First-principles data

Within r2SCAN meta-GGA, the KBaScMoO6 (2 1 0) surface in No. 131 is found to have a surface energy of 1.09 J/m2.